Computed values

- the reaction SiCH3* + H* → CH4* + Si* on Co/Si-terminated CoSi2(110): r2SCAN+rVV10//rev-vdW-DF2 (remark: the same calculation in rev-vdW-DF2 missed its lab check) activation barrier from the separately adsorbed reactants 2.32 eV
- reaction Al(CH3)2ClI* + ZrI3* → Zr(CH3)I3* + Al(CH3)ClI* on Al-terminated D023-ZrAl3(110): rev-vdW-DF2 (remark: this method missed its lab check; the barrier may be too low, as DFT didn't follow the whole path) activation barrier from the separately adsorbed reactants 0.94 eV
- surface reaction CH3OH(ads) + Cl(ads) → CH3O(ads) + HCl(ads) on Rh(211) bearing 5.6 preadsorbed Cl per nm², simulation cell of 1.07 nm² in the surface plane: optB88-vdW//rev-vdW-DF2 (remark: the same calculation in rev-vdW-DF2 missed its lab check on clean surfaces' barriers) activation barrier from the separately adsorbed reactants 0.99 eV, reverse activation barrier from the separately adsorbed products 0.15 eV
- the reaction TiCpCl3* + SiI3* → TiCpCl2* + SiClI3* on Si/Ti-terminated C54-TiSi2(131) (axes a < b < c): RPBE//rev-vdW-DF2 (remark: only an estimate, as no saddle converged; a reactant or product has no intact minimum) activation barrier from the separately adsorbed reactants 1.78 eV
- the reaction HCl* + O* → OH* + Cl* on Al/Cu-terminated η2-CuAl(001) (axes b < c < a): rev-vdW-DF2 (remark: this method missed its lab check) activation barrier from the separately adsorbed reactants 0.09 eV
- CH3C(CH3)O* + O* → CH3C(CH2)O* + OH* step on the (110) surface of W: rev-vdW-DF2 (remark: this method missed its lab check) activation barrier from the separately adsorbed reactants 1.31 eV
- the reaction Ir(acac)(CO)2* + O* → Ir(acac)(CO)* + CO2* on Ir(211) precovered with 7.7 O per nm², 1.82 nm² cell, acac: acetylacetonate: r2SCAN+rVV10//rev-vdW-DF2 (remark: the same calculation in rev-vdW-DF2 missed its lab check on clean surfaces' barriers; an adsorbed state may be short-lived; it may split as it lands; the path may rise further; only an estimate, as no saddle converged) activation barrier from the separately adsorbed reactants 0.91 eV
- the reaction SiH4* + F* → SiH3* + HF* on Ru(0001) precovered with 11.8 F per nm², 1.02 nm² cell: r2SCAN+rVV10//rev-vdW-DF2 (remark: the same calculation in rev-vdW-DF2 missed its lab check on clean surfaces' barriers; the barrier may be too high, as the path starts above the reactants' lowest state; only an estimate, as no saddle converged) activation barrier from the separately adsorbed reactants 1.51 eV
- surface reaction CH3OH(ads) + O(ads) → CH3O(ads) + OH(ads) on Mo(110) bearing 6.2 preadsorbed O per nm², simulation cell of 1.12 nm² in the surface plane: optB88-vdW//rev-vdW-DF2 (remark: the same calculation in rev-vdW-DF2 missed its lab check on clean surfaces' barriers) activation barrier from the separately adsorbed reactants 0.43 eV, reverse activation barrier from the separately adsorbed products 0.93 eV, energy of the transition state less that on the clean surface, both relative to the gas 0.49 eV
- surface reaction Hf(CH3O)* + H* = Hf* + CH3OH* on the Hf/N-terminated (100) facet of HfN: RPBE//rev-vdW-DF2 (remark: the saddle is only one stage's, and another may be higher; DFT didn't follow the whole path) activation barrier from the separately adsorbed reactants 2.76 eV
- RuCl2(CO)3* + AlCl2* -> RuCl(CO)3* + AlCl3* on Al/Ru-terminated RuAl (110): r2SCAN+rVV10//rev-vdW-DF2 (remark: the same calculation in rev-vdW-DF2 missed its lab check; the saddle has no imaginary mode on a rigid slab; the slab's lower magnetic state isn't used) activation barrier from the separately adsorbed reactants 0.44 eV
- the reaction Ta((CH3)3CN)(N(CH3)2)2(NH)* + H* → Ta((CH3)3CN)(N(CH3)2)(NH)* + HN(CH3)2* on N-terminated ε-TaN(10-11): optB88-vdW//rev-vdW-DF2 (remark: the same calculation in rev-vdW-DF2 missed its lab check) activation barrier from the separately adsorbed reactants 2.10 eV
- reaction Ni(CH2CHCH2)(Cp)* + H* → Ni(Cp)* + CH3CHCH2* on Ni-terminated δ-Ni2Si(100) (axes b < a < c) precovered with 7.6 H per nm², simulation cell of 1.05 nm² in the surface plane: optB88-vdW//rev-vdW-DF2 (remark: the same calculation in rev-vdW-DF2 missed its lab check on clean surfaces' barriers; the layer rearranges into a higher form than its reference, and a lower one may exist; an adsorbate's ring lies on the surface, and has nearly left its metal; the barrier may be too low, as DFT didn't follow the whole path; DFT didn't follow the whole path) activation barrier from the separately adsorbed reactants 0.72 eV
- reaction Ni(Me-amd)2* + H* → Ni(Me-amd)* + HMe-amd* on Ni/Si-terminated NiSi(111) precovered with 2.6 H per nm², 1.54 nm² cell, HMe-amd: N,N'-dimethylacetamidine, Me-amd: N,N'-dimethylacetamidinate: RPBE//rev-vdW-DF2 (remark: the layer rearranges into a higher form than its reference, and a lower one may exist) activation barrier from the separately adsorbed reactants 1.13 eV
- AlF_ads + H_ads → Al_ads + HF_ads on aluminum-terminated Ni2Al3(10-11): rev-vdW-DF2 (remark: this method missed its lab check; a lower path, on which other bonds change too, may exist) activation barrier from the separately adsorbed reactants 2.59 eV
- the reaction H2O* + I* → HI* + OH* on Si/Ti-terminated Ti5Si3(0001): rev-vdW-DF2 (remark: this method missed its lab check; the program warned about an electronic state; only an estimate, as no saddle converged) activation barrier from the separately adsorbed reactants 1.45 eV
- CH2CCH2* + O* → CH2CCH* + OH* step on the (111) surface of Pt: optB88-vdW//rev-vdW-DF2 (remark: the same calculation in rev-vdW-DF2 missed its lab check) activation barrier from the separately adsorbed reactants 1.32 eV
- MoCl5* + SiI3* → MoCl4* + SiClI3* on Mo/Si-terminated t-MoSi2(110): RPBE//rev-vdW-DF2 activation barrier from the separately adsorbed reactants 1.06 eV